Calculations on AlIPo [Pnma] with r2SCAN+rVV10 yield a net magnetic moment μ of 0.0 μB per atom.
With r2SCAN, we obtain for CaCu18Pt10Zn3 [P4/mmm] a net magnetic moment μ of 0.0 μB per atom.
Calculations on NaMg2Al2PTe4 [P21] with r2SCAN yield a net magnetic moment μ of 0.0 μB per atom.
With r2SCAN+U, we obtain for FeOF [Pnma] a net magnetic moment μ of 0.0 μB per atom.
With r2SCAN+rVV10, we obtain for CuNbO3 [C2/m] a net magnetic moment μ of 0.0 μB per atom.
Calculations on Hg2(S3)(SO4) [P-1] with r2SCAN+rVV10 yield a net magnetic moment μ of 0.0 μB per atom.
With r2SCAN, we obtain for ε-Hf3N2 a net magnetic moment μ of 0.0 μB per atom.
Calculations on InLi8O6 [R-3] with r2SCAN yield a net magnetic moment μ of 0.1 μB per atom.
With r2SCAN, we obtain for calcite-type InBO3 [R-3c] a net magnetic moment μ of 0.0 μB per atom.
Calculations on Pd5Hg2Sb [P4/mmm] with r2SCAN yield a net magnetic moment μ of 0.0 μB per atom.
Calculations on TaNi6Be [Fm-3m] with r2SCAN (remark: the magnetic order is undecided) yield a net magnetic moment μ of 0.1 μB per atom.
Calculations on Cs2H2IN [Pnna] with HSE06 yield a net magnetic moment μ of 0.0 μB per atom.
Calculations on C3Cr2Ti2 [C2/m] with r2SCAN yield a net magnetic moment μ of 0.0 μB per atom.
Calculations on ordered K0.5Na0.5Mg0.875Cd0.125H3 [C2/m] with r2SCAN yield a net magnetic moment μ of 0.0 μB per atom.
Calculations on I3KP2Sr4 [P-3m1] with r2SCAN yield a net magnetic moment μ of 0.0 μB per atom.
Calculations on InLaNa2Pb4 [I4/mmm] with r2SCAN+rVV10 yield a net magnetic moment μ of 0.0 μB per atom.